Calculated properties

Al-site Si at the symmetric tilt grain boundary with (101) boundary plane and [010] tilt axis in θ-CuAl2, solute at the most compressed Al site of the GB, 1 atom per 0.92 nm²; DFT-r2SCAN (remark: not checked against measurements; a lower structure of the clean boundary exists); segregation energy E_seg (zero: solute substituting in bulk CuAl2, negative: bound): -0.04 eV